Task: estimate the r2SCAN+rVV10 result for Mg3(BO3)F3 [P6_3/m].
Answer: shear modulus 68 GPa and Young's modulus E 171 GPa

Task: estimate the r2SCAN+D4 result for AlGeS [R-3m].
Answer: shear modulus 25 GPa and Young's modulus E 62 GPa